First-principles data

1. rhombohedral Sr4N2HI (No. 166): PET-OMat-S (machine-learned potential) stiffness matrix element C44 23.03 GPa, ν (Hill average) 0.207, longitudinal wave velocity of the polycrystalline aggregate 4.067 km s⁻¹, shear sound speed (polycrystalline) 2.471 km s⁻¹, ΘD (elastic) 282.7 K
2. cubic ZrRuFeGe (No. 216): HSE stiffness matrix element C44 123.5 GPa, ν (Hill average) 0.262, longitudinal wave velocity of the polycrystalline aggregate 6.368 km s⁻¹, shear sound speed (polycrystalline) 3.615 km s⁻¹, ΘD (elastic) 493.4 K
3. W2SnP (P4mm): PET-OMAD-S (machine-learned potential) stiffness matrix element C44 112.7 GPa, ν (Hill average) 0.235, longitudinal wave velocity of the polycrystalline aggregate 4.845 km s⁻¹, shear sound speed (polycrystalline) 2.850 km s⁻¹, ΘD (elastic) 369.8 K
4. hexagonal Zr3Cu2AuAl3 (No. 189): PET-MAD-S 1.6 (machine-learned potential) stiffness matrix element C44 86.15 GPa, ν (Hill average) 0.285, longitudinal wave velocity of the polycrystalline aggregate 5.388 km s⁻¹, shear sound speed (polycrystalline) 2.954 km s⁻¹, ΘD (elastic) 379.7 K
5. Ti4RhPd (P4/mmm): PET-OMat-S (machine-learned potential) stiffness matrix element C44 80.09 GPa, ν (Hill average) 0.317, longitudinal wave velocity of the polycrystalline aggregate 5.635 km s⁻¹, shear sound speed (polycrystalline) 2.914 km s⁻¹, ΘD (elastic) 387.1 K
6. tetragonal TiAu2Zn (No. 123): MACE-MPA-0 (machine-learned potential) stiffness matrix element C44 67.92 GPa, ν (Hill average) 0.355
7. trigonal Cd5ZnSe3Te3 (No. 156): PET-MAD-S 1.6+D3(BJ) (machine-learned potential) stiffness matrix element C44 11.30 GPa, ν (Hill average) 0.354, longitudinal wave velocity of the polycrystalline aggregate 3.377 km s⁻¹, shear sound speed (polycrystalline) 1.607 km s⁻¹, ΘD (elastic) 172.6 K
8. tetragonal Cd2ZnSe2Te (No. 119): PET-OMat-S (machine-learned potential) stiffness matrix element C44 20.30 GPa, ν (Hill average) 0.331, longitudinal wave velocity of the polycrystalline aggregate 3.498 km s⁻¹, shear sound speed (polycrystalline) 1.757 km s⁻¹, ΘD (elastic) 189.5 K